Computed values

Q: What does PBE0@PBE give for an Al2O3(11-20) slab [R-3, #148] (t_film = 9.6 Å)?
A: The IP is 9.05 eV.

Q: What does RPBE give for the (100) surface of In3Ga2P3As2 [Imm2] (4.1 Å film)?
A: The IP is 4.99 eV.

Task: estimate the GGA-PBEsol result for the (010) surface of RbKCu2O4 [Amm2] (4.7 Å film).
Answer: IP 3.16 eV

Q: What does r²SCAN give for a sheet of VF4?
A: The IP is 8.06 eV.

Task: estimate the GGA-PBEsol result for a Bi2NbVO8(100) slab [I-4m2, #119] (t_film = 3.7 Å).
Answer: IP 7.30 eV

Q: What does GGA-PBEsol give for an isolated sheet of WMo2S6 [Cm, #8] (number of layers: 2) (remark: doubtful)?
A: The IP is 5.47 eV.

Task: estimate the GGA-PBEsol result for a Bi2Sb2SeTe5(010) slab [Cm, #8] (t_film = 4.3 Å).
Answer: IP 4.80 eV

Q: What does GGA-PBEsol give for the (100) facet of zhangpeishanite (BaFCl) (t_film = 8.7 Å)?
A: The IP is 6.36 eV.